Relaxed structures from a DFT study of Cl substituting for Co at the coincidence interface of B20 CoSi(001) with Ti(0001)

They can include metastable forms and reference structures, such as a clean host or a free molecule. Learned potentials proposed many of the starting structures, and made any amorphous part.

A periodic cell (ClCo71Si72Ti60), relaxed in r2SCAN with the first 39 atoms held:
204
Lattice="8.7644 0 0 -4.3822 13.1466 0 -0.5568 0.8516 22.4265" pbc="T T T"
Ti 0.111 4.222 18.52
Ti 4.551 6.603 18.522
Ti 4.428 11.947 18.452
Ti 4.497 1.356 18.684
Ti 0.084 9.249 18.672
Ti 2.911 4.484 18.986
Ti -1.334 6.698 18.956
Ti -2.708 9.281 19.018
Ti 7.466 1.507 19.138
Ti 1.796 1.921 19.108
Ti 3.014 9.566 19.143
Ti 6.134 4.07 19.152
Ti 1.827 7.018 19.178
Ti 1.752 12.111 19.162
Ti -1.797 12.254 19.228
Si -0.18 3.221 20.836
Si 4.22 3.202 20.804
Co 0.727 5.451 20.755
Co 5.112 5.558 20.763
Si 4.209 7.787 20.784
Co 0.681 0.978 20.904
Co 5.21 1.097 20.881
Si -0.12 7.792 20.871
Co 0.829 9.996 20.851
Co 5.079 10.062 20.914
Si 4.046 12.08 20.899
Si -0.081 12.095 21.037
Si 2.914 1.052 21.503
Si -1.48 5.448 21.462
Si 2.891 5.506 21.492
Si -1.456 9.915 21.501
Co 2.01 3.299 21.65
Co -2.36 7.752 21.628
Co 6.377 3.297 21.727
Co 2.012 7.764 21.725
Si 7.277 1.048 21.767
Si 2.903 9.891 21.763
Co -2.349 12.098 21.817
Co 1.991 12.1 21.922
Co 0.379 5.913 0.524
Co 4.767 5.941 0.51
Co 0.417 1.538 0.6
Co 4.753 1.515 0.556
Si 1.26 3.776 0.562
Si 5.627 3.786 0.569
Si 1.248 8.166 0.643
Si 5.659 8.181 0.611
Co 0.373 10.273 0.663
Co 4.775 10.344 0.677
Si -3.114 12.532 0.708
Si 1.232 12.551 0.727
Si -1.762 5.954 1.349
Si 2.631 1.584 1.414
Si 7.003 1.591 1.45
Co 3.504 3.722 1.439
Si 2.63 5.949 1.391
Co -0.876 3.72 1.455
Co -0.888 8.099 1.484
Co 3.511 8.1 1.51
Si -1.754 10.337 1.481
Si 2.633 10.342 1.541
Co -0.885 12.502 1.547
Co 3.503 12.503 1.578
Co 1.31 4.631 2.731
Co 5.687 4.64 2.722
Co 1.313 0.283 2.816
Co 5.689 0.282 2.82
Si 0.438 2.413 2.816
Si 4.811 2.412 2.809
Si 0.432 6.767 2.777
Si 4.827 6.772 2.787
Co 1.301 9.01 2.792
Co 5.686 9.017 2.785
Si 0.433 11.177 2.866
Si 4.828 11.181 2.878
Si -0.936 4.588 3.59
Si 3.451 4.585 3.595
Co -1.808 6.821 3.645
Co 2.576 6.82 3.649
Si -0.932 8.974 3.626
Si 3.456 8.973 3.648
Si 3.445 0.225 3.672
Si 7.831 0.222 3.69
Co 2.588 2.452 3.684
Co 6.961 2.454 3.686
Co -1.801 11.227 3.713
Co 2.577 11.226 3.73
Co 0.388 5.897 4.912
Co 4.774 5.898 4.925
Co 0.399 1.536 4.981
Co 4.776 1.54 4.981
Si 1.256 3.752 4.992
Si 5.642 3.767 4.994
Si 1.262 8.152 4.977
Si 5.644 8.152 4.993
Co 0.382 10.307 4.98
Co 4.77 10.305 4.989
Si -3.12 12.545 5.061
Si 1.264 12.545 5.057
Si 7.022 1.576 5.849
Si -1.755 5.948 5.771
Si 2.635 5.945 5.768
Co -0.887 8.117 5.822
Co 3.499 8.104 5.84
Si -1.756 10.362 5.84
Si 2.624 1.583 5.866
Co -0.876 3.702 5.857
Co 3.504 3.703 5.868
Si 2.641 10.361 5.851
Co -0.889 12.51 5.914
Co 3.512 12.498 5.941
Co 1.318 4.637 7.098
Co 5.703 4.636 7.128
Si 0.442 6.788 7.099
Co -3.079 9.03 7.13
Co 1.317 9.025 7.103
Si 4.856 2.409 7.213
Si 4.817 6.79 7.155
Si 0.451 11.187 7.222
Co -3.082 13.409 7.238
Co 1.355 13.407 7.189
Si 0.414 2.351 7.287
Si 4.807 11.162 7.275
Co -1.806 6.879 7.938
Si -0.934 4.586 7.962
Si 3.468 4.604 7.979
Co 2.583 6.797 7.962
Si -0.932 8.986 7.957
Si 3.456 8.951 8.003
Co 7 2.449 8.121
Co 2.586 2.454 8.137
Co -1.796 11.21 8.076
Co 2.581 11.173 8.102
Si -0.939 13.371 8.064
Si 3.52 13.401 8.176
Co 0.377 5.939 9.182
Co 4.899 1.493 9.322
Si 1.229 3.812 9.349
Co 4.769 5.938 9.281
Si 1.285 8.137 9.284
Co 0.377 10.243 9.314
Co 4.754 10.21 9.404
Si 5.698 3.802 9.547
Si 5.668 8.111 9.489
Si 1.251 12.44 9.503
Si -3.176 12.451 9.524
Si -1.757 6.02 9.988
Co -0.857 3.865 10.242
Co 3.514 3.894 10.221
Si 2.434 5.936 10.178
Co 3.437 7.946 10.157
Co -0.788 8.056 10.183
Si -1.772 10.181 10.167
Si 7.027 1.602 10.274
Si 2.974 1.681 10.273
Si 2.562 10.184 10.316
Co 3.456 12.346 10.279
Co -0.963 12.538 10.269
Ti 1.687 3.88 11.915
Ti 5.623 5.34 11.913
Ti -0.15 5.82 11.944
Ti 1.411 8.346 11.9
Ti 0.1 10.832 11.906
Cl 0.899 1.775 11.999
Ti 1.117 13.395 11.983
Ti 4.669 2.784 12.055
Ti 4.422 8.478 12.116
Ti -3.103 11.19 12.051
Ti 3.847 13.278 12.279
Ti -1.42 8.569 12.394
Ti 7.496 3.078 12.525
Ti -1.542 13.588 12.514
Ti 3.108 6.03 12.611
Ti 2.926 10.916 12.759
Ti -1.512 6.41 14.22
Ti 3.011 3.81 14.328
Ti 1.151 6.817 14.281
Ti -3.171 9.496 14.334
Ti 7.159 1.093 14.441
Ti 1.104 1.669 14.389
Ti 5.649 4.167 14.359
Ti 2.874 8.89 14.37
Ti -1.447 11.622 14.354
Ti 1.142 12.09 14.403
Ti 0.245 9.486 14.646
Ti 4.535 1.574 14.694
Ti 0.26 4.303 14.651
Ti 4.695 6.857 14.682
Ti -4.135 12.098 14.789
Ti 2.835 5.726 16.399
Ti 7.225 3.022 16.513
Ti -1.582 8.278 16.468
Ti 2.729 10.909 16.48
Ti -1.616 13.557 16.544
Ti 1.872 3.11 16.696
Ti 6.29 5.627 16.7
Ti 0.213 6.198 16.746
Ti 0.175 0.928 16.847
Ti 4.516 3.515 16.845
Ti 1.845 8.347 16.776
Ti 4.49 8.776 16.813
Ti -2.527 10.913 16.785
Ti 1.858 13.57 16.811
Ti 0.085 11.416 16.896

A periodic cell (ClCo71Si72Ti60), relaxed in r2SCAN with the first 39 atoms held:
204
Lattice="8.7644 0 0 -4.3822 13.1466 0 -0.5568 0.8516 22.4265" pbc="T T T"
Ti 0.111 4.222 18.52
Ti 4.551 6.603 18.522
Ti 4.428 11.947 18.452
Ti 4.497 1.356 18.684
Ti 0.084 9.249 18.672
Ti 2.911 4.484 18.986
Ti -1.334 6.698 18.956
Ti -2.708 9.281 19.018
Ti 7.466 1.507 19.138
Ti 1.796 1.921 19.108
Ti 3.014 9.566 19.143
Ti 6.134 4.07 19.152
Ti 1.827 7.018 19.178
Ti 1.752 12.111 19.162
Ti -1.797 12.254 19.228
Si -0.18 3.221 20.836
Si 4.22 3.202 20.804
Co 0.727 5.451 20.755
Co 5.112 5.558 20.763
Si 4.209 7.787 20.784
Co 0.681 0.978 20.904
Co 5.21 1.097 20.881
Si -0.12 7.792 20.871
Co 0.829 9.996 20.851
Co 5.079 10.062 20.914
Si 4.046 12.08 20.899
Si -0.081 12.095 21.037
Si 2.914 1.052 21.503
Si -1.48 5.448 21.462
Si 2.891 5.506 21.492
Si -1.456 9.915 21.501
Co 2.01 3.299 21.65
Co -2.36 7.752 21.628
Co 6.377 3.297 21.727
Co 2.012 7.764 21.725
Si 7.277 1.048 21.767
Si 2.903 9.891 21.763
Co -2.349 12.098 21.817
Co 1.991 12.1 21.922
Co 0.376 5.931 0.532
Co 4.764 5.959 0.517
Co 4.748 1.534 0.56
Co 0.41 1.557 0.605
Si 1.259 3.795 0.568
Si 5.627 3.805 0.574
Si 1.248 8.182 0.648
Si 5.659 8.198 0.616
Co 0.37 10.288 0.668
Co 4.772 10.358 0.681
Si -3.115 12.551 0.71
Si 1.231 12.569 0.727
Si 2.627 1.618 1.421
Co 3.499 3.755 1.448
Si -1.764 5.983 1.357
Si 2.629 5.978 1.401
Si 7 1.624 1.455
Co -0.882 3.753 1.464
Co -0.89 8.126 1.495
Co 3.508 8.127 1.52
Si -1.756 10.366 1.488
Si 2.631 10.369 1.547
Co -0.89 12.534 1.55
Co 3.498 12.534 1.582
Co 1.305 4.678 2.741
Co 5.681 4.685 2.732
Co 1.302 0.329 2.816
Co 5.677 0.329 2.817
Si 0.432 2.462 2.824
Si 4.805 2.461 2.816
Si 0.431 6.808 2.794
Si 4.825 6.812 2.801
Co 1.299 9.048 2.801
Co 5.681 9.055 2.793
Si 0.426 11.217 2.867
Si 4.822 11.222 2.88
Si -0.939 4.646 3.607
Si 3.448 4.644 3.613
Si -0.936 9.022 3.636
Si 3.437 0.287 3.67
Si 7.821 0.289 3.686
Co 2.576 2.518 3.691
Co 6.949 2.519 3.693
Co -1.81 6.871 3.661
Co 2.575 6.873 3.67
Si 3.455 9.02 3.66
Co -1.81 11.283 3.716
Co 2.568 11.282 3.732
Co 0.388 5.967 4.945
Co 0.377 1.618 4.995
Co 4.757 1.618 4.992
Si 1.253 3.837 5.015
Si 5.631 3.838 5.018
Co 4.769 5.969 4.954
Si 1.263 8.211 4.998
Si 5.642 8.21 5.01
Co 0.376 10.365 4.986
Co 4.765 10.367 4.997
Si 1.248 12.624 5.048
Si -3.131 12.621 5.058
Si -1.757 6.022 5.801
Si 2.635 6.028 5.816
Co -0.883 8.184 5.839
Si -1.766 10.44 5.842
Si 2.637 10.432 5.846
Si 2.614 1.673 5.865
Si 6.998 1.674 5.865
Co -0.892 3.792 5.886
Co 3.494 3.8 5.891
Co 3.501 8.173 5.876
Co -0.901 12.593 5.909
Co 3.487 12.587 5.918
Co 1.319 4.732 7.149
Co -3.081 9.115 7.137
Co 1.328 9.115 7.12
Co 1.293 0.366 7.199
Co 5.682 0.371 7.19
Co 5.682 4.725 7.163
Si 0.457 6.879 7.154
Si 4.82 6.868 7.212
Si 0.428 11.279 7.194
Si 0.421 2.501 7.269
Si 4.808 2.506 7.27
Si 4.799 11.276 7.268
Si -0.932 9.076 7.941
Si -0.954 4.688 8.009
Si 3.46 4.701 8.04
Co -1.782 6.939 7.981
Si 3.475 9.082 8.023
Si 3.422 0.31 8.074
Si 7.823 0.313 8.081
Co 2.575 2.561 8.114
Co 2.619 6.949 8.067
Co -1.847 11.337 8.085
Co 2.57 11.295 8.066
Co 6.939 2.572 8.151
Co 0.357 6.027 9.25
Si 1.349 8.291 9.335
Co 0.335 10.379 9.26
Co 0.362 1.64 9.441
Co 4.734 1.613 9.428
Co 4.747 6.042 9.365
Si 5.75 8.236 9.412
Co 4.709 10.35 9.441
Si 1.226 12.607 9.423
Si 1.229 3.914 9.461
Si 5.619 3.866 9.619
Si -3.116 12.632 9.657
Si -1.763 6.147 10.128
Si -1.781 10.294 10.139
Si 2.434 6.045 10.229
Co -0.756 8.193 10.157
Co 3.426 12.528 10.247
Si 2.594 1.66 10.274
Si 6.942 1.671 10.312
Co -0.891 3.865 10.313
Co 3.413 3.954 10.282
Si 2.374 10.479 10.281
Co -0.876 12.535 10.304
Ti 3.693 8.271 10.804
Ti 1.255 8.183 11.863
Ti 0.02 0.535 12.024
Ti 4.562 2.662 12.004
Ti 1.412 3.131 12.037
Ti 5.568 5.261 11.965
Ti 0.011 5.583 11.968
Ti -0.053 10.728 12.014
Ti 1.291 13.268 11.996
Ti -3.109 11.216 12.056
Ti -1.568 8.264 12.298
Ti 7.385 3.112 12.534
Ti -1.438 13.528 12.495
Ti 2.96 11.11 12.613
Ti 2.983 5.866 12.655
Cl 4.843 7.566 12.696
Ti 2.898 8.829 14.149
Ti 7.235 1.012 14.307
Ti 1.228 1.509 14.344
Ti 2.976 3.674 14.301
Ti -1.453 6.213 14.303
Ti 1.148 6.769 14.328
Ti -3.169 9.428 14.318
Ti 5.604 4.041 14.396
Ti -1.47 11.564 14.378
Ti 1.13 11.985 14.408
Ti 0.284 4.147 14.621
Ti 0.209 9.399 14.63
Ti 4.595 1.481 14.703
Ti -4.15 12.051 14.675
Ti 4.71 6.663 14.894
Ti 2.804 5.644 16.432
Ti 2.744 10.853 16.418
Ti 7.221 2.95 16.487
Ti -1.611 8.224 16.46
Ti -1.577 13.512 16.581
Ti 1.869 3.053 16.705
Ti 0.212 6.145 16.749
Ti 1.852 8.311 16.711
Ti 0.182 0.872 16.779
Ti 6.319 5.538 16.769
Ti 4.476 8.748 16.769
Ti -2.551 10.876 16.757
Ti 1.888 13.512 16.781
Ti 4.51 3.471 16.858
Ti 0.098 11.373 16.898

A periodic cell (Co72Si72Ti60), relaxed in r2SCAN with the first 39 atoms held:
204
Lattice="8.7644 0 0 -4.3822 13.1466 0 -0.5568 0.8516 22.4265" pbc="T T T"
Ti 0.111 4.222 18.52
Ti 4.551 6.603 18.522
Ti 4.428 11.947 18.452
Ti 4.497 1.356 18.684
Ti 0.084 9.249 18.672
Ti 2.911 4.484 18.986
Ti -1.334 6.698 18.956
Ti -2.708 9.281 19.018
Ti 7.466 1.507 19.138
Ti 1.796 1.921 19.108
Ti 3.014 9.566 19.143
Ti 6.134 4.07 19.152
Ti 1.827 7.018 19.178
Ti 1.752 12.111 19.162
Ti -1.797 12.254 19.228
Si -0.18 3.221 20.836
Si 4.22 3.202 20.804
Co 0.727 5.451 20.755
Co 5.112 5.558 20.763
Si 4.209 7.787 20.784
Co 0.681 0.978 20.904
Co 5.21 1.097 20.881
Si -0.12 7.792 20.871
Co 0.829 9.996 20.851
Co 5.079 10.062 20.914
Si 4.046 12.08 20.899
Si -0.081 12.095 21.037
Si 2.914 1.052 21.503
Si -1.48 5.448 21.462
Si 2.891 5.506 21.492
Si -1.456 9.915 21.501
Co 2.01 3.299 21.65
Co -2.36 7.752 21.628
Co 6.377 3.297 21.727
Co 2.012 7.764 21.725
Si 7.277 1.048 21.767
Si 2.903 9.891 21.763
Co -2.349 12.098 21.817
Co 1.991 12.1 21.922
Co 0.382 5.927 0.529
Co 4.769 5.955 0.515
Co 4.754 1.53 0.559
Co 0.416 1.552 0.603
Si 1.264 3.791 0.568
Si 5.632 3.802 0.573
Si 1.253 8.179 0.647
Si 5.664 8.195 0.615
Co 0.376 10.285 0.667
Co 4.778 10.355 0.679
Si -3.109 12.549 0.711
Si 1.237 12.567 0.727
Si 2.633 1.611 1.419
Co 3.506 3.748 1.446
Si -1.757 5.977 1.355
Si 2.636 5.972 1.398
Si 7.007 1.618 1.454
Co -0.874 3.746 1.462
Co -0.883 8.12 1.492
Co 3.516 8.121 1.517
Si -1.748 10.361 1.486
Si 2.639 10.365 1.545
Co -0.882 12.528 1.55
Co 3.506 12.529 1.582
Co 1.317 4.668 2.739
Co 5.693 4.676 2.73
Co 1.315 0.321 2.817
Co 5.689 0.32 2.818
Si 0.443 2.452 2.823
Si 4.816 2.452 2.816
Si 0.443 6.8 2.789
Si 4.837 6.804 2.796
Co 1.312 9.04 2.798
Co 5.694 9.047 2.79
Si 0.439 11.21 2.866
Si 4.835 11.215 2.879
Si -0.926 4.634 3.603
Si 3.461 4.632 3.61
Si -0.921 9.014 3.631
Si 3.451 0.276 3.671
Si 7.834 0.277 3.687
Co 2.59 2.504 3.689
Co 6.963 2.505 3.692
Co -1.797 6.86 3.655
Co 2.589 6.861 3.664
Si 3.47 9.011 3.656
Co -1.795 11.273 3.714
Co 2.582 11.272 3.731
Co 0.406 5.952 4.935
Co 4.787 5.955 4.947
Co 0.394 1.603 4.994
Co 4.776 1.602 4.992
Si 1.269 3.821 5.01
Si 5.648 3.823 5.015
Si 1.283 8.2 4.991
Si 5.661 8.197 5.002
Co 0.397 10.354 4.982
Co 4.785 10.355 4.994
Si -3.113 12.608 5.059
Si 1.268 12.612 5.051
Si -1.738 6.005 5.792
Si 2.654 6.01 5.806
Co -0.861 8.169 5.828
Si -1.742 10.427 5.838
Si 2.659 10.417 5.843
Si 2.633 1.657 5.865
Si 7.015 1.656 5.867
Co -0.875 3.772 5.88
Co 3.515 3.78 5.886
Co 3.522 8.156 5.865
Co -0.879 12.578 5.912
Co 3.507 12.571 5.921
Co 1.342 4.708 7.137
Si 0.482 6.86 7.139
Co -3.048 9.097 7.126
Co 1.356 9.094 7.115
Co 1.318 0.349 7.201
Co 5.706 0.353 7.2
Co 5.701 4.707 7.157
Si 4.843 6.852 7.203
Si 0.458 11.263 7.194
Si 0.441 2.479 7.269
Si 4.83 2.487 7.274
Si 4.829 11.26 7.263
Si -0.896 9.058 7.93
Si -0.936 4.664 7.995
Si 3.487 4.683 8.028
Co -1.751 6.917 7.962
Co 2.641 6.924 8.05
Si 3.504 9.054 8.012
Co 2.6 2.541 8.114
Co -1.815 11.322 8.083
Co 2.599 11.273 8.069
Si -0.934 13.44 8.081
Si 3.466 13.435 8.089
Co 6.959 2.552 8.156
Co 0.374 5.995 9.222
Si 1.388 8.257 9.348
Co 0.383 10.35 9.254
Co 0.382 1.613 9.446
Co 4.758 1.593 9.442
Si 1.249 3.887 9.449
Co 4.765 6.031 9.368
Si 5.825 8.223 9.397
Co 4.762 10.317 9.413
Si 1.258 12.576 9.445
Si 5.645 3.853 9.635
Si -3.089 12.601 9.685
Si -1.735 6.122 10.113
Co -0.705 8.158 10.146
Si -1.726 10.273 10.126
Si 2.431 6.01 10.197
Si 2.613 1.656 10.272
Si 6.971 1.653 10.319
Co -0.871 3.852 10.305
Co 3.44 3.949 10.273
Si 2.44 10.415 10.263
Co -0.848 12.514 10.314
Co 3.451 12.485 10.265
Ti 3.775 8.178 10.751
Ti 1.363 8.224 11.909
Ti 4.521 2.686 12.024
Ti 1.38 3.119 12.03
Ti 5.518 5.402 11.975
Ti -0.014 5.639 11.985
Ti -0.017 10.737 12.001
Ti 1.3 13.282 12.012
Ti 0.003 0.479 12.057
Ti -3.112 11.082 12.053
Ti -1.607 8.314 12.248
Ti 7.349 3.157 12.511
Ti -1.456 13.525 12.482
Ti 2.962 5.846 12.626
Ti 2.992 11.015 12.617
Co 4.625 7.879 12.825
Ti -1.578 6.296 14.213
Ti 7.233 1.046 14.303
Ti 1.218 1.529 14.342
Ti 2.951 3.682 14.306
Ti 1.102 6.765 14.346
Ti 2.878 8.877 14.291
Ti 5.576 4.057 14.384
Ti -3.153 9.452 14.353
Ti -1.46 11.6 14.372
Ti 1.159 11.977 14.397
Ti 0.229 4.179 14.61
Ti 0.17 9.398 14.615
Ti 4.585 1.479 14.684
Ti -4.155 12.071 14.664
Ti 4.611 6.674 14.786
Ti 2.775 5.654 16.44
Ti 7.2 2.963 16.495
Ti -1.606 8.227 16.489
Ti 2.756 10.871 16.453
Ti -1.585 13.523 16.58
Ti 1.844 3.063 16.701
Ti 6.272 5.561 16.731
Ti 0.171 6.139 16.739
Ti 1.813 8.315 16.74
Ti 0.169 0.878 16.777
Ti 4.489 3.467 16.844
Ti 4.461 8.733 16.8
Ti -2.562 10.886 16.763
Ti 1.876 13.52 16.773
Ti 0.089 11.373 16.882

A slab (ClCo71Si72Ti60, net moment 20.8 μB), relaxed in r2SCAN with the first 39 atoms held:
204
Lattice="8.7644 0 0 -4.3822 13.1466 0 0 0 33.56" pbc="T T F"
Ti 4.428 11.947 12.849
Ti 0.111 4.222 12.916
Ti 4.551 6.603 12.919
Ti 4.497 1.356 13.08
Ti 0.084 9.249 13.068
Ti 2.911 4.484 13.382
Ti -1.334 6.698 13.352
Ti -2.708 9.281 13.414
Ti 7.466 1.507 13.534
Ti 1.796 1.921 13.504
Ti 6.134 4.07 13.548
Ti 3.014 9.566 13.54
Ti 1.827 7.018 13.574
Ti 1.752 12.111 13.559
Ti -1.797 12.254 13.624
Si -0.18 3.221 15.232
Si 4.22 3.202 15.201
Co 0.727 5.451 15.152
Co 5.112 5.558 15.16
Si 4.209 7.787 15.181
Co 0.829 9.996 15.248
Co 0.681 0.978 15.3
Co 5.21 1.097 15.277
Si -0.12 7.792 15.267
Co 5.079 10.062 15.31
Si 4.046 12.08 15.295
Si -0.081 12.095 15.434
Si 2.914 1.052 15.899
Si -1.48 5.448 15.858
Si 2.891 5.506 15.888
Si -1.456 9.915 15.897
Co 2.01 3.299 16.046
Co -2.36 7.752 16.024
Co 6.377 3.297 16.123
Co 2.012 7.764 16.122
Si 7.277 1.048 16.164
Si 2.903 9.891 16.159
Co -2.349 12.098 16.213
Co 1.991 12.1 16.318
Cl 4.17 10.076 4.794
Ti 5.716 0.466 6.548
Ti 1.332 3.091 6.512
Ti 0.054 5.617 6.528
Ti 5.708 5.722 6.504
Ti 4.427 8.276 6.499
Ti 1.296 8.352 6.544
Ti -3.01 11.069 6.465
Ti 0.018 0.388 6.574
Ti 4.43 2.974 6.551
Ti 0 10.911 6.604
Ti 3.001 0.568 6.849
Ti 7.374 3.217 6.83
Ti 2.987 5.85 6.833
Ti 2.953 11.079 6.785
Ti -1.379 8.467 6.885
Ti 2.922 3.811 8.633
Ti -1.472 6.428 8.621
Ti 2.902 9.076 8.646
Ti 7.283 1.198 8.671
Ti 1.28 1.518 8.73
Ti 5.647 4.147 8.724
Ti 1.251 6.798 8.713
Ti -3.129 9.451 8.689
Ti -1.494 11.722 8.717
Ti 1.243 12.06 8.765
Ti 4.553 1.539 9.047
Ti 0.189 4.179 8.993
Ti 4.593 6.816 8.968
Ti 4.538 12.061 9.028
Ti 0.177 9.47 9.068
Ti 2.839 5.692 10.827
Ti 7.205 3.012 10.933
Ti -1.585 8.264 10.898
Ti 2.748 10.91 10.917
Ti 2.8 0.408 11.011
Ti 6.25 0.415 11.147
Ti 1.846 3.096 11.076
Ti 6.255 5.615 11.083
Ti 0.201 6.153 11.124
Ti 1.832 8.333 11.128
Ti -2.562 10.915 11.13
Ti 0.167 0.886 11.165
Ti 4.496 3.488 11.219
Ti 4.472 8.742 11.154
Ti 0.089 11.412 11.28
Co 4.208 6.795 17.341
Co -0.153 2.401 17.425
Co 4.193 2.367 17.384
Si 0.704 4.636 17.391
Si 5.065 4.642 17.401
Co -0.187 6.769 17.356
Si 5.096 9.033 17.445
Si 0.698 0.236 17.53
Si 5.06 0.257 17.548
Si 0.688 9.016 17.478
Co -0.199 11.126 17.488
Co 4.214 11.19 17.508
Si 2.067 2.447 18.239
Si 2.067 6.809 18.228
Si 6.438 6.814 18.189
Si 6.438 2.446 18.28
Co -1.435 4.574 18.285
Co 2.941 4.587 18.275
Co -1.449 8.947 18.326
Co 2.947 8.951 18.349
Si -2.322 11.18 18.319
Co 2.942 0.195 18.365
Co 7.322 0.206 18.407
Si 2.07 11.19 18.373
Co 0.751 1.142 19.63
Co 5.111 1.137 19.638
Si -0.127 3.278 19.648
Si 4.245 3.277 19.637
Co 0.739 5.501 19.567
Co 5.125 5.506 19.561
Si -0.135 7.625 19.637
Si 4.262 7.631 19.641
Co 0.734 9.86 19.636
Co 5.121 9.863 19.633
Si -0.137 12.02 19.703
Si 4.26 12.027 19.709
Si -1.499 5.457 20.441
Si 2.887 5.459 20.44
Si 2.877 1.079 20.492
Si 7.259 1.084 20.505
Co 2.018 3.325 20.51
Co 6.391 3.323 20.512
Co -2.372 7.678 20.509
Co 2.009 7.679 20.512
Si -1.501 9.814 20.485
Si 2.886 9.814 20.5
Co -2.369 12.07 20.548
Co 2.007 12.07 20.565
Co -0.178 2.406 21.8
Co 4.199 2.404 21.8
Si 0.694 4.64 21.84
Si 5.074 4.641 21.835
Co -0.181 6.765 21.794
Co 4.197 6.77 21.799
Co -0.186 11.142 21.822
Co 4.199 11.145 21.824
Si 0.692 0.254 21.863
Si 5.067 0.252 21.868
Si 0.687 8.996 21.861
Si 5.071 8.997 21.865
Co 2.928 0.198 22.73
Co 7.315 0.208 22.726
Si 2.062 2.445 22.655
Si 6.442 2.453 22.658
Co -1.45 4.592 22.714
Co 2.934 4.588 22.703
Si 2.061 6.821 22.663
Si 6.443 6.82 22.656
Co -1.457 8.955 22.729
Co 2.923 8.958 22.739
Si -2.322 11.193 22.679
Si 2.063 11.195 22.687
Co 0.756 1.131 23.995
Co 5.136 1.134 23.994
Co 0.759 5.514 24.001
Co 5.136 5.516 23.989
Co 0.733 9.882 24.011
Co 5.122 9.887 24.009
Si -0.132 3.278 24.056
Si 4.249 3.27 24.056
Si -0.144 7.632 24.062
Si 4.233 7.655 24.093
Si -0.145 12.027 24.077
Si 4.245 12.036 24.07
Si 2.9 5.433 24.849
Si 2.883 1.055 24.878
Si 7.263 1.081 24.866
Co 2.006 3.281 24.871
Co 6.381 3.304 24.88
Si -1.496 5.45 24.883
Co -2.381 7.657 24.907
Co 1.993 7.705 24.942
Si -1.525 9.824 24.895
Si 2.854 9.82 24.923
Co -2.386 12.044 24.899
Co 1.99 12.081 24.878
Co -0.134 2.364 26.156
Co 4.249 2.353 26.157
Co -0.138 6.755 26.207
Co 4.22 6.751 26.187
Co -0.128 11.114 26.207
Co 4.188 11.104 26.165
Si 0.651 8.977 26.303
Si 0.744 0.217 26.427
Si 0.723 4.556 26.411
Si 5.123 4.588 26.449
Si 5.023 8.966 26.402
Si 5.129 0.233 26.457
Co 2.933 4.495 26.948
Co 2.924 0.145 27.003
Co 7.333 0.207 26.996
Si 2.101 2.346 27.03
Si 6.482 2.382 27.041
Co -1.458 4.54 27.006
Si 2.067 6.588 26.973
Co -1.523 8.919 27.027
Si 6.451 6.727 27.069
Si -2.324 11.13 27.068
Si 2.09 11.254 27.053
